{"compound": "amorphous-phase InGaZnO4", "system": "Zn atom (bonded to 5 O; 3.91 Å from the defect) at an O vacancy holding two H (charge 0; as two H on metals; the missing O was bonded to 3 In and 1 Ga; nearest metals Ga at 1.7 Å, In at 2.1 Å, In at 2.3 Å, In at 2.6 Å and Zn at 3.4 Å)", "method": "r²SCAN", "remark": "not checked against measurements; a learned potential made the glass; with the core hole its sign may differ", "initial-state zinc 1s core-electron binding energy minus its mean value in the film without defects [eV]": -0.04, "initial-state contribution to the Zn 1s binding energy shift, referenced to the same atom with no defect present [eV]": -0.11}
{"compound": "amorphous In-Zn-O with In:Zn = 1:5", "system": "Zn atom (bonded to 5 O; 3.92 Å from the defect) at an O vacancy holding one H (charge -1; as H on metal; the missing O was bonded to 1 In and 3 Zn; nearest metals Zn at 1.8 Å, Zn at 2.2 Å, In at 2.3 Å, Zn at 2.5 Å and Zn at 3.1 Å)", "method": "r²SCAN", "remark": "not checked against measurements; a learned potential made the glass; it may ionize in a larger cell; metals trap two of the electrons, and in HSE06 such forms are almost never as stable as charge +1; without the cell's charged background, about 0.2 eV higher per unit of positive charge; with the core hole its sign may differ", "initial-state zinc 1s core-electron binding energy minus its mean value in the film without defects [eV]": -0.06, "initial-state contribution to the Zn 1s binding energy shift, referenced to the same atom with no defect present [eV]": -0.20}